| formula | case | method | remark | result |
|---|---|---|---|---|
| a-Si3N4 surface bearing 4.3 NH2 groups and 4.3 NH groups per nm² | reaction N-H* + MoO2(acac)2 → N-MoO2(acac)* + Hacac (MoO2(acac)2 = bis(acetylacetonato)dioxomolybdenum) at a full inhibitor layer of acetic acid (bound by AcOH + NH2* → C2H3O2* + NH3; 4.3 per nm²), less one molecule per cell,, surface cell area 1.16 nm², p = 10 Pa | transition-state theory on r2SCAN+rVV10 | not checked against measurements; crowded by its periodic images; its edge-sharing tetrahedra may be unusually reactive; one patch of a glass that a learned potential made; the slab has a lower form; with estimated vibrations | Arrhenius activation energy of the reaction from the adsorbed state at 250 °C 1.28 eV; log10 of the prefactor of the reaction from the adsorbed state in s⁻¹ at 250 °C 10.7; log10(k/s⁻¹) from the adsorbed state at 250 °C -1.6 |
| a-SiO2 slab with 4.1 surface OH per nm² | reaction O-H* + CoCp2 → O-Co(C5H5)* + CpH (CoCp2 = bis(cyclopentadienyl)cobalt), surface cell area 1.45 nm², p = 10 Pa | transition-state theory on HSE06-D3(BJ)//r2SCAN+rVV10 | r2SCAN+rVV10 missed its lab check on sticking probabilities; a spin crossing wasn't calculated; one patch of a glass that a learned potential made; other bonds change too; the slab has a lower form | Arrhenius activation energy of the reaction from the adsorbed state at 250 °C 1.00 eV; log10(k/s⁻¹) from the adsorbed state at 250 °C 2.4; log kb (base 10, backward reaction, s⁻¹) at 250 °C 7.1; lg of the reactive collision probability at the surface at 250 °C -6.4 |